Crystal & Space group & System & Method & Remark & Result \\
\hline
Si$_2$Se & #63 & P incorporated on the Se sublattice ($\mathrm{P_{Se}}$) & r2SCAN+rVV10 with HSE06 band edges & - & acceptor level (0/1-) above E$_v$ 0.24 eV; acceptor level (0/1-) below E$_c$ 0.26 eV \\
BaAgP$_3$O$_9$ & #19 & Ba self-interstitial ($\mathrm{Ba_{i}}$) & r2SCAN with HSE06 band edges & further charges may be stable & double donor level (2+/1+) above E$_v$ 3.20 eV; double donor level (2+/1+) below E$_c$ 1.93 eV; donor level (1+/0) above E$_v$ 3.53 eV; donor level (1+/0) below E$_c$ 1.60 eV \\
monoclinic ZrO2 & P21/c & Ti on Zr's site next to a vacancy of Zr & PBE0 & some electrons of Ti_Zr–v_Zr(-5) may be the host's own; Ti_Zr–v_Zr(-5) may not be converged; Ti_Zr–v_Zr can rearrange into a lower defect & transition level (4-/5-) above E$_v$ 5.16 eV \\
AgCd$_2$AlO$_4$ & #121 & Mg incorporated on the Al sublattice ($\mathrm{Mg_{Al}}$) & HSE06 & further charges may be stable & acceptor level (0/1-) above E$_v$ 0.61 eV; acceptor level (0/1-) below E$_c$ 0.75 eV \\
cubic Cu$_3$N & - & C incorporated on the N sublattice ($\mathrm{C_{N}}$) & r2SCAN with HSE06 band edges & - & acceptor level (0/1-) above E$_v$ 0.20 eV; acceptor level (0/1-) below E$_c$ 0.67 eV \\
SrCuSF & #129 & F vacancy ($\mathrm{V_{F}}$) & HSE06 & - & donor level (1+/0) above E$_v$ 2.03 eV; donor level (1+/0) below E$_c$ 0.84 eV \\
wurtzite-derived BeSiN$_2$ & - & interstitial H ($\mathrm{H_{i}}$) & HSE06 & - & transition level (1+/1-) above E$_v$ 3.92 eV; transition level (1+/1-) below E$_c$ 2.58 eV \\
MgCd$_2$ZnTe$_4$ & #82 & Al incorporated on the Mg sublattice ($\mathrm{Al_{Mg}}$) & r2SCAN+rVV10 with HSE06 band edges & - & donor level (1+/0) above E$_v$ 2.12 eV; donor level (1+/0) below E$_c$ 0.02 eV \\
ordered Cd$_{0.2}$Zn$_{0.8}$O & #119 & O vacancy ($\mathrm{V_{O}}$), 4f site at (0, 0.5, 0.06) & DD-RSH-CAM & further charges may be stable & double donor level (2+/1+) above E$_v$ 1.78 eV; double donor level (2+/1+) below E$_c$ 1.12 eV; donor level (1+/0) above E$_v$ 1.80 eV; donor level (1+/0) below E$_c$ 1.11 eV \\
SrYF$_5$ & #15 & Y vacancy ($\mathrm{V_{Y}}$) & r2SCAN with HSE06 band edges & - & acceptor level (0/1-) above E$_v$ 1.74 eV; acceptor level (0/1-) below E$_c$ 7.74 eV; double acceptor level (1-/2-) above E$_v$ 1.89 eV; double acceptor level (1-/2-) below E$_c$ 7.59 eV; triple acceptor level (2-/3-) above E$_v$ 2.72 eV; triple acceptor level (2-/3-) below E$_c$ 6.76 eV \\
Sc3In3ZrSe8 & R-3m & Sc vacancy & r2SCAN+rVV10 with HSE06 band edges & further charges may be stable & acceptor level (0/1-) above E$_v$ 0.00 eV; acceptor level (0/1-) below E$_c$ 0.29 eV; double acceptor level (1-/2-) above E$_v$ 0.01 eV; double acceptor level (1-/2-) below E$_c$ 0.28 eV; triple acceptor level (2-/3-) above E$_v$ 0.03 eV; triple acceptor level (2-/3-) below E$_c$ 0.26 eV \\
zircon-type HfSiO$_4$ & - & P–P complex ($\mathrm{P_{Si}}$–$\mathrm{P_{Si}}$) & r2SCAN & - & transition level (2+/0) above E$_v$ 4.60 eV; transition level (0/2-) above E$_v$ 5.15 eV \\
ScAlO$_3$ perovskite & #62 & O vacancy ($\mathrm{V_{O}}$), 8d site (0.19, 0.56, 0.69) & DD-RSH-CAM & further charges may be stable & double donor level (2+/1+) above E$_v$ 4.30 eV; double donor level (2+/1+) below E$_c$ 3.94 eV; donor level (1+/0) above E$_v$ 4.86 eV; donor level (1+/0) below E$_c$ 3.38 eV; acceptor level (0/1-) above E$_v$ 7.16 eV; acceptor level (0/1-) below E$_c$ 1.08 eV \\
BaCaZnP$_2$ & #36 & P vacancy ($\mathrm{V_{P}}$), crystallographic site 4a located at 0, 0.45, 0.51 & r2SCAN+rVV10 with HSE06 band edges & further charges may be stable & double donor level (2+/1+) above E$_v$ 0.46 eV; double donor level (2+/1+) below E$_c$ 0.73 eV; donor level (1+/0) above E$_v$ 1.18 eV; donor level (1+/0) below E$_c$ 0.02 eV \\
Ba$_2$ZnBi$_2$ & #72 & Li incorporated on the Zn sublattice ($\mathrm{Li_{Zn}}$) & HSE06 & - & acceptor level (0/1-) above E$_v$ 0.01 eV; acceptor level (0/1-) below E$_c$ 0.54 eV \\
Ag$_2$VO$_2$(AsO$_4$) & #2 & Gd incorporated on the Ag sublattice ($\mathrm{Gd_{Ag}}$), 2i position, fractional coordinates 0.11, 0.39, 0.21 & r2SCAN with HSE06 band edges & further charges may be stable; 4f levels left out & double donor level (2+/1+) above E$_v$ 1.90 eV; double donor level (2+/1+) below E$_c$ 1.01 eV \\
La$_4$Al$_2$O$_9$ & #14 & Al vacancy ($\mathrm{V_{Al}}$), 4e (0.15, 0.19, 0.62) & r2SCAN with HSE06 band edges & - & acceptor level (0/1-) above E$_v$ 2.01 eV; acceptor level (0/1-) below E$_c$ 3.71 eV; transition level (1-/3-) above E$_v$ 2.32 eV; transition level (1-/3-) below E$_c$ 3.40 eV \\
Ba$_2$TiS$_4$ & #11 & Nb incorporated on the Ti sublattice ($\mathrm{Nb_{Ti}}$) & HSE06 & further charges may be stable & donor level (1+/0) above E$_v$ 2.44 eV; donor level (1+/0) below E$_c$ 0.86 eV \\
Zr2Pt2GaBi & I-42d & Bi vacancy & DD-RSH-CAM & - & triple acceptor level (2-/3-) above E$_v$ 1.05 eV; triple acceptor level (2-/3-) below E$_c$ 0.01 eV \\
kawazulite (Bi$_2$Te$_2$Se) & - & Te-on-Bi antisite defect ($\mathrm{Te_{Bi}}$) & HSE06 & - & donor level (1+/0) above E$_v$ 0.71 eV; donor level (1+/0) below E$_c$ 0.00 eV \\
CaMg(AsO$_4$)F & #15 & La incorporated on the Ca sublattice ($\mathrm{La_{Ca}}$) & HSE06 & - & transition level (1+/1-) above E$_v$ 5.24 eV; transition level (1+/1-) below E$_c$ 1.08 eV \\
ordered Ga$_{0.25}$Al$_{0.75}$N & #8 & Mg incorporated on the Ga sublattice ($\mathrm{Mg_{Ga}}$) & HSE06 & further charges may be stable & acceptor level (0/1-) above E$_v$ 0.61 eV; acceptor level (0/1-) below E$_c$ 4.28 eV \\
β-B$_2$O$_3$ & - & Be incorporated on the B sublattice ($\mathrm{Be_{B}}$) & HSE06 & - & acceptor level (0/1-) above E$_v$ 1.56 eV; acceptor level (0/1-) below E$_c$ 9.07 eV \\
Cs$_2$Te$_3$ & #36 & Sb incorporated on the Te sublattice ($\mathrm{Sb_{Te}}$), crystallographic site 4a located at 0, 0.28, 0.65 & DD-RSH-CAM & - & donor level (1+/0) above E$_v$ 0.31 eV; donor level (1+/0) below E$_c$ 1.11 eV; acceptor level (0/1-) above E$_v$ 1.33 eV; acceptor level (0/1-) below E$_c$ 0.09 eV \\
Ba3Sc4O9 & R-3m & O vacancy, site 18h at 0.16 0.84 0.78 & r2SCAN with HSE06 band edges & further charges may be stable & double donor level (2+/1+) above E$_v$ 3.26 eV; double donor level (2+/1+) below E$_c$ 1.69 eV; donor level (1+/0) above E$_v$ 3.86 eV; donor level (1+/0) below E$_c$ 1.09 eV \\
tetragonal Al$_2$S$_3$ & - & Al-on-S antisite defect ($\mathrm{Al_{S}}$), Wyck. 16h, x/a = 0, y/b = 0.02, z/c = 0.41 & HSE06 & further charges may be stable & transition level (3+/1+) above E$_v$ 1.45 eV; transition level (3+/1+) below E$_c$ 1.14 eV; transition level (1+/1-) above E$_v$ 2.47 eV; transition level (1+/1-) below E$_c$ 0.12 eV \\
ordered Hf$_{0.5}$Zr$_{0.5}$O$_2$ & #7 & H–W complex ($\mathrm{H_{i}}$–$\mathrm{W_{Hf}}$), modeled as an ordered alloy & r2SCAN & - & triple donor level (3+/2+) above E$_v$ 2.30 eV; double donor level (2+/1+) above E$_v$ 2.56 eV; donor level (1+/0) above E$_v$ 2.87 eV; acceptor level (0/1-) above E$_v$ 3.43 eV; double acceptor level (1-/2-) above E$_v$ 3.77 eV \\
ScSbSe$_3$ & #160 & Mg incorporated on the Sc sublattice ($\mathrm{Mg_{Sc}}$) & r2SCAN+rVV10 with HSE06 band edges & - & acceptor level (0/1-) above E$_v$ 0.01 eV; acceptor level (0/1-) below E$_c$ 1.23 eV \\
BaWO$_4$ & #14 & W self-interstitial ($\mathrm{W_{i}}$) & DD-RSH-CAM & - & transition level (6+/5+) above E$_v$ 3.06 eV; transition level (6+/5+) below E$_c$ 3.48 eV; donor level (1+/0) above E$_v$ 4.90 eV; donor level (1+/0) below E$_c$ 1.64 eV; acceptor level (0/1-) above E$_v$ 5.54 eV; acceptor level (0/1-) below E$_c$ 1.00 eV \\
CaSiN2 & Pbca & N vacancy, site 8c at 0.2 0.57 0.41 & HSE06 & further charges may be stable & transition level (3+/1+) above E$_v$ 1.32 eV; transition level (3+/1+) below E$_c$ 3.42 eV; transition level (1+/1-) above E$_v$ 3.50 eV; transition level (1+/1-) below E$_c$ 1.24 eV \\
CaMgGe$_2$O$_6$ & #15 & Al incorporated on the Ge sublattice ($\mathrm{Al_{Ge}}$) & HSE06 & - & double donor level (2+/1+) above E$_v$ 0.50 eV; double donor level (2+/1+) below E$_c$ 4.67 eV; donor level (1+/0) above E$_v$ 0.92 eV; donor level (1+/0) below E$_c$ 4.25 eV; acceptor level (0/1-) above E$_v$ 1.34 eV; acceptor level (0/1-) below E$_c$ 3.83 eV \\
ScVO4 & Cmcm & V vacancy & HSE06 & further charges may be stable & double donor level (2+/1+) above E$_v$ 1.75 eV; double donor level (2+/1+) below E$_c$ 2.88 eV; donor level (1+/0) above E$_v$ 1.93 eV; donor level (1+/0) below E$_c$ 2.70 eV; acceptor level (0/1-) above E$_v$ 2.82 eV; acceptor level (0/1-) below E$_c$ 1.81 eV \\